Calculated properties

Task: estimate the HSE06 (relaxed in HSE06) result for the nitrogen-on-oxygen substitutional defect in amorphous indium-gallium-zinc oxide (In:Ga:Zn molar ratio of 2:3:1) (at an O site originally bonded to Ga at 1.81 Å, Ga at 1.87 Å, In at 2.25 Å) (remark: a learned potential made the glass; not checked against measurements, and a related check on crystals missed; the RPA puts such levels lower in energy; one site in one model).
Answer: (+/−) CTL below the CBM 1.19 eV

Task: estimate the binary-encounter-Bethe (BEB) theory on Hartree-Fock orbitals with an ωB97M-V threshold result for gaseous LaH2(NH2) (name: amidodihydridolanthanum) (remark: not checked against measurements; Hartree-Fock's electronic state may differ from DFT's).
Answer: k_iz (Maxwellian, T_e = 2 eV) 7.6e-16 m³/s, k_iz (Maxwellian, T_e = 3 eV) 4.7e-15 m³/s, k_iz (Maxwellian, T_e = 5 eV) 2.3e-14 m³/s and k_iz (Maxwellian, T_e = 10 eV) 9e-14 m³/s

Task: estimate the ωB97X-D3(BJ) result for gaseous MgBr(NH2)⁺ (doublet, cation of: amidobromomagnesium).
Answer: distance between the magnesium and bromine atoms 2.261 Å, distance between the magnesium and nitrogen atoms 2.096 Å and Br–Mg–N valence angle 180 deg

Task: estimate the r²SCAN ΔSCF on r²SCAN+rVV10 geometries result for a surface Si atom (bonded to 3 Co and 2 Si, and to F of the adsorbate; 0.2 Å below the adsorbate-free surface's top heavy atom) beside reacted SF4 (split into FS (on Co and Si) and 3 × F (on Si)) on clean CoSi2(111) with the surface stacking sequence Si/Co/Si (coverage 0.91 per nm²) (remark: its lab check passed, but had no case like this; other products may be lower).
Answer: Si 2p3/2 BE (vs. E_F, one-point calibration to experiment) 100.04 eV, E_B(Si 2p3/2) − E_B(substrate Si 2p3/2) 0.65 eV, Si 2p3/2 CLS in the initial-state approximation, relative to the substrate peak 0.42 eV and final-state (screening) contribution to the Si 2p3/2 binding energy shift from the substrate line 0.23 eV

Task: estimate the r²SCAN+rVV10 result for the reaction GeCl2(g) → GeCl2* (addition to dangling bonds; the Ge atom bridges the two sites) at two neighbouring atoms of a step's edge (bare Si and bare Si) on 2×1-reconstructed Si(001) with unrebonded SB steps, otherwise H-terminated (4.73 nm² cell).
Answer: d(Ge–Si) in the product (shorter of the two new bonds) 2.55 Å and d(Ge–Si) in the product (longer of the two new bonds) 2.55 Å

Task: estimate the r²SCAN+rVV10 result for polar orthorhombic (Pca21) ZrO2 with Ba on 3.12% of the cation sites and compensating vacancies on 1.56% of the O sites ((001) film at +1% biaxial strain, one quasi-random Zr31BaO63 cell, uniform polarization reversal with the polar and spacer layers swapping roles) (remark: not checked against measurements).
Answer: barrier height for polarization switching 37.7 meV per formula unit, energy of the polarization-reversed state with respect to the starting state, for a fixed dopant arrangement 24.2 meV per formula unit and c-axis spontaneous polarization, half the polarization change on switching 45.0 μC cm⁻²

Q: What does rev-vdW-DF2//r²SCAN+rVV10 give for the reaction O-H* + MoCp2H2 → O-MoH2(C5H5)* + CpH (MoCp2H2 = bis(cyclopentadienyl)dihydridomolybdenum) on a-SiO2 slab with 4.1 surface OH per nm² (1.45 nm² cell) (remark: r2SCAN+rVV10 missed its lab check on barriers; one patch of a glass that a learned potential made; the reference surface relaxed to a lower form; the slab has a lower form)?
A: The transition-state energy referenced to the reactants at infinite separation is 0.01 eV.

Task: estimate the ωB97M-V/SMD//B3LYP-D4 result for the second transition state in the aqueous cleavage of the W-O bond of WO2(OH)-OWO2OH (a cluster model of WO3) by HBr (3 further explicit waters, etchant at 1 mol/L, its parts already together, a path on which the metal first binds the new group; at this point: W-O breaks).
Answer: net atomic charge of the tungsten centre from intrinsic atomic orbitals 1.95 e and IAO charge on the leaving O -0.81 e